Calculated properties

β-Si₃N₄(0001) surface terminated with 6.0 NH₂ and 6.0 NH per nm², band of the Si-N stretch of NH2 bonded to Si (2 modes per cell) at the reacting site after the step N-H* + Si(nPr)Cl3 → N-Si(nPr)Cl2* + HCl, 1.5 nm² per periodic cell by rev-vdW-DF2 (remark: such values missed their lab check in r2SCAN+rVV10; the product may have lower forms) => intensity-weighted mean harmonic frequency 816 cm^-1
OH-terminated α-cristobalite SiO₂(101) with 4.9 single Si-OH groups per nm², band of the symmetric C-H stretch of CH3 bonded to Hf (one mode per cell) at the reacting site after the step O-H* + Hf(MeCp)2Me(OMe) → O-Hf(MeCp)2Me* + MeOH, 1.6 nm² per periodic cell by GGA-PBEsol (remark: such values missed their lab check in r2SCAN+rVV10; the product may have lower forms) => ν̃_harm 2908 cm^-1
diamond-cubic Ge, carbon–fluorine defect pair (C_{Ge}–Fᵢ), at the measured lattice, charge -1, C2v symmetry, local vibrational mode: the 3rd highest of 3 by RPBE (remark: the cell may be too small) => harmonic frequency calculated in the 64-atom host supercell with one k-point 472 cm^-1
a-InGaZnO₄ terminated by OH at an areal density of 6.9 nm⁻², loss peak (mostly the O-H stretch of OH bonded to Ga and Mo) in the infrared difference spectrum (after less before, reacting groups only, field normal to the surface, 20 cm-1 line width) of the step O-H* + O-MoO2Cl* → (O)2MoO2* + HCl (earlier: MoO2Cl2 binds at O-H and loses Cl as HCl), 1.2 nm² per periodic cell by r²SCAN+rVV10 (remark: such values missed their lab check in r2SCAN+rVV10; one small patch, and a learned potential made the glass; the product may have lower forms) => ν̃_harm 3806 cm^-1
MgO (Fm-3m), titanium–hydrogen defect pair (Ti_{Mg}–Hᵢ), charge +1, C3v symmetry, local vibrational mode: the highest of 2, mainly a stretch of Ti-H by RPBE at r²SCAN's lattice => ν_harm 2079 cm^-1
h-BN (P63/mmc), C on B's site next to N on B's site, at the measured lattice, charge 0, C1 symmetry, local vibrational mode: the only one, mainly a stretch of N-C by HSE (remark: may lie within the host's longitudinal optical band) => ν_harm 1651 cm^-1
α-GaN, zinc–beryllium defect pair (Zn_{Ga}–Beᵢ), charge +1, Cs symmetry, local vibrational mode: the 7th highest of 7, in a phonon gap by r²SCAN (remark: its lab check passed, but had no case like this) => ν_harm 445 cm^-1, harmonic vibrational frequency with one ¹⁴N atom 1.75 Å from the defect's Be replaced by ¹⁵N 439 cm^-1
cubic InP (F-43m), tin–hydrogen defect pair (Sn_{In}–Hᵢ), charge 0, C3v symmetry, local vibrational mode: the 2nd highest of 4, a bend or wag of H across its bond to P, 2-fold degenerate by RPBE at r²SCAN's lattice => harmonic frequency calculated in the 64-atom host supercell with one k-point 737 cm^-1
otherwise H-covered Si(110), band of the antisymmetric deformation of CH3 bonded to Si (mixed with the antisymmetric deformation of CH3 bonded to Ga; 2 modes per cell) at the reacting site after the step Ga(CH3)3(g) → Ga(CH3)2* + CH3* (at two bonded surface atoms (bare Si and bare Si)), 1.3 nm² cell by r²SCAN+rVV10 (remark: the product may have lower forms) => intensity-weighted mean harmonic frequency 1435 cm^-1, harmonic freq. (deuterated, H → D) 1037 cm^-1
A-type La₂O₃, nitrogen–vacancy defect pair (N_{O}–V_{La}), charge +4, at a 4-fold site of O, C1 symmetry, local vibrational mode: the 4th highest of 6 by r²SCAN (remark: its lab check passed, but had no case like this) => ν_harm 792 cm^-1, harmonic frequency ω with nitrogen-15 substituted for the defect's nitrogen-14 atom 771 cm^-1
AlN(10-10) slab with a single H adsorbed on every top-layer N and a single NH₂ on every top-layer Al, band of the Hf-N stretch of NH2 bonded to Hf (mixed with the antisymmetric Al-N stretch of NH bonded to three Al; one mode per cell) at the reacting site before the step N-H* + N-Hf(NH2)3* → (N)2Hf(NH2)2* + NH3 (earlier: HfCl4 binds at N-H and loses Cl as HCl, then NH3 replaces the grafted group's Cl with NH2, releasing HCl (three times)), 0.9 nm² per periodic cell by rev-vdW-DF2 (remark: less sure, as it couples to atoms that were held) => ν̃_harm 560 cm^-1
hydroxylated monoclinic ZrO₂(001) (bridging OH density 7.5 nm⁻²), band of the bend of OH bonded to two Zr (the highest in wavenumber of 4 such; one mode per cell) at the reacting site after the step O-H* + MoO2Cl2 → O-MoO2Cl* + HCl, 1.1 nm² per periodic cell by rev-vdW-DF2 (remark: such values missed their lab check in r2SCAN+rVV10; the product may have lower forms) => ν̃_harm 1138 cm^-1
hydroxyl-terminated monoclinic HfO₂(-111) with 2.3 terminal and 2.3 bridged OH per nm², band of the O-H stretch of hydrogen-bonded OH bonded to two Hf (2 modes per cell) at the reacting site before the step O-H* + SiCl4 → O-SiCl3* + HCl, 1.3 nm² per periodic cell by rev-vdW-DF2 (remark: such values missed their lab check in r2SCAN+rVV10) => intensity-weighted mean harmonic frequency 2947 cm^-1
OH-terminated α-Al₂O₃(0001) with 15.3 bridging OH nm⁻², band of the rock of CH3 bonded to C (mixed with the twist of CH2 bonded to C and Zn; wag of CH2 bonded to C and Zn; the lower in wavenumber of 2 such; 2 modes per cell) at the reacting site after the step O-SiMe3* + ZnEt2 → O-ZnEt* + SiMe3Et (earlier: SiMe3(NMe2) binds at O-H and loses NMe2 as HNMe2), 1.4 nm² per periodic cell by r²SCAN+rVV10 (remark: such values missed their lab check in r2SCAN+rVV10; the product may have lower forms) => intensity-weighted mean harmonic frequency 940 cm^-1, harmonic freq. (deuterated, H → D) 685 cm^-1
Ru(0001) with no preadsorbed species, band of the C-O stretch of CO bonded to Ru (mixed with the C-O stretch of CO bonded to W; one mode per cell) at the reacting site after the step W(CO)6 → W(CO)5* + CO*, 1.0 nm² per periodic cell by GGA-PBEsol (remark: such values missed their lab check in r2SCAN+rVV10; the product may have lower forms) => ν̃_harm 1986 cm^-1
cuprite Cu₂O, nitrogen–zinc defect pair (N_{O}–Zn_{Cu}), charge 0, C3v symmetry, local vibrational mode: the 2nd highest of 2, 2-fold degenerate by r²SCAN (remark: its lab check passed, but had no case like this) => ν_harm 690 cm^-1, harmonic frequency ω with nitrogen-15 substituted for the defect's nitrogen-14 atom 673 cm^-1
4H-SiC, carbon–oxygen defect pair (C_{Si}–O_{C}), 4H polytype, charge +1, Cs symmetry, local vibrational mode: the highest of 3, mostly of atoms other than the defect's C and O, in a phonon gap by r²SCAN (remark: its lab check passed, but had no case like this) => ν_harm 716 cm^-1, harmonic LVM frequency (defect carbon as ¹³C instead of ¹²C) 715 cm^-1, harmonic frequency with one ¹²C atom 1.58 Å from the defect's C replaced by ¹³C 707 cm^-1
bare Mo(110), band of the twist of CH2 bonded to C and Ru (mixed with the rock of CH2 bonded to C and Ru; the lower in wavenumber of 2 such; one mode per cell) at the reacting site after the step Ru(dmbd)(CO)3 → Ru(dmbd)(CO)2* + CO* (dmbd = 2,3-dimethylbutadiene), 1.1 nm² cell by r²SCAN+rVV10 (remark: such values missed their lab check in r2SCAN+rVV10; the product may have lower forms) => ν̃_harm 746 cm^-1
2H-WS₂ (P6₃/mmc), chlorine–hydrogen defect pair (Cl_{S}–Hᵢ), 2H polytype, at the measured lattice, charge 0, Cs symmetry, local vibrational mode: the 3rd highest of 6, a bend or wag of H across its bonds to W and Cl by r²SCAN => ν_harm 647 cm^-1, harmonic wavenumber with deuterium substituted for the hydrogen atom of the defect 485 cm^-1
C-type Y₂O₃, aluminum–nitrogen defect pair (Al_{Y}–N_{O}), charge +2, C1 symmetry, local vibrational mode: the highest of 5, mainly a stretch of O-N by RPBE at r²SCAN's lattice (remark: its lab check passed, but had no case like this) => ν_harm 925 cm^-1